With rev-vdW-DF2, we obtain for SnZnS2 [P-6m2] a D$_{calc}$ of 3.769 g cm⁻³, an avg. NN distance r$_{NN}$ of 2.439 Å, a unit-cell parameter a of 3.835 Å, a lattice parameter c of 17.17 Å and an average of the 3 shortest interatomic distances from the Zn site of 2.240 Å.
Calculations on Ruddlesden-Popper Sr$_{2}$ZrO$_{4}$ (+2.4% equibiaxial strain in (001), other strain components zero) with revTPSS (remark: doubtful) yield an effective mass of electrons of 0.55 m₀.